formula; space group; system; functional; remark; result
a-SiO2 with an OH site density of 4.1 sites/nm²; -; reaction O-H* + Mo(NtBu)2(NMe2)2 → O-Mo(NtBu)(NHtBu)(NMe2)2* (Mo(NtBu)2(NMe2)2 = bis(tert-butylimido)bis(dimethylamido)molybdenum), at a gas pressure of 10 Pa, in a 1.45 nm² simulation cell; transition-state theory on r2SCAN+rVV10; "this method missed its lab check on sticking probabilities; a lower path may exist; one patch of a glass that a learned potential made; the adsorbed and transition states count from slightly different forms of the surface; the product can fall back, so it assumes a further step that takes 1 s; the reference surface relaxed to a lower form; the slab has a lower form; with estimated vibrations"; "log10 of the net turnover frequency in s⁻¹ at 150 °C, neglecting competing reactions -1.0; log10 of the net turnover frequency in s⁻¹ at 250 °C, neglecting competing reactions -4.9; log10 of the net turnover frequency in s⁻¹ at 350 °C, neglecting competing reactions -7.5; log10 of the net turnover frequency in s⁻¹ at 450 °C, neglecting competing reactions -9.3"
gas-phase reaction GaH2(CF3) → GaH + CHF3; -; -; transition-state theory on PBE0-D3(BJ); not checked against measurements; "log10 k∞ (s⁻¹) at 200 °C -12.8; log10 k∞ (s⁻¹) at 300 °C -8.2; log10 k∞ (s⁻¹) at 400 °C -4.9"
gaseous MoCl4Br; -; name: bromotetrachloromolybdenum; B2GP-PLYP-D3(BJ)//ωB97X-D3(BJ); not checked against measurements; "ionisation energy (vertical) 8.73 eV; adiabatic ionization energy 8.76 eV; vertical electron affinity 3.56 eV; adiabatic electron affinity (EA_a) 3.97 eV; VDE of the anion 4.05 eV"
Cu(acac)2* + H* → Cu(acac)* + Hacac* on Cu(111); -; Hacac: acetylacetone (enol), acac: acetylacetonate; optB88-vdW//rev-vdW-DF2; this method puts whole depositions too far uphill; ΔE of reaction with adsorbates at infinite separation -0.08 eV
Ca-doped polar orthorhombic Hf0.5Zr0.5O2 (Pca2₁) with Ca on 3.12% of cation sites and charge-compensating vacancies on 1.56% of O sites; -; +1% biaxially strained (001) film, disorder represented by a single Zr16Hf15CaO63 SQS, concerted polarization flip along the tetragonal pathway; r2SCAN+rVV10; the tetragonal structure is no minimum here, so the path may pass by others; "saddle-point volume per cation site 34.23 Å^3; theoretical energy band gap (at the transition state) 4.3 eV"
bare amorphous InGaZnO4; -; "C atom (in C2H5; bonded to 3 H and C) of reacted GaEt3 (split into C4H10Ga (on O) and C2H5 (on Ga)), coverage 0.86 per nm²"; PBEsol ΔSCF on r2SCAN+rVV10 geometries; "not checked against measurements; one small patch, and a learned potential made the glass; other products may be lower"; ΔBE(C 1s) vs. C bonded to 3 H and C in GaEt3(g) -0.28 eV
scandium trialuminide; No. 221; P bound to the Sc vacancy, P coordinated by 8 Al and 1 Sc; PBEsol on rescaled r2SCAN geometries; not checked against measurements; "binding energy Eb between the vacancy and the P interstitial (zero-point vibrations omitted, positive if binding is favourable) 1.63 eV; Eb(P–vacancy) for interstitial P (positive = bound, incl. r²SCAN ZPE) 1.64 eV"
decomposition of adsorbed SiHOH to adsorbed OH and adsorbed SiH on the Ru(10-11) surface; -; -; r2SCAN+rVV10//rev-vdW-DF2; not checked against measurements; ΔE of reaction with adsorbates at infinite separation -0.15 eV